Computed values

Crystal  System  Theory  Remark  Energy per atom relative to the bulk metal [eV]  Binding energy per atom against free atoms (positive if bound) [eV]
Ta_3 cluster on the clean m-HfO2(-111) surface  lowest total energy among the structures sampled, no cluster-surface reaction  r²SCAN+rVV10  this method missed its lab check  2.74  5.56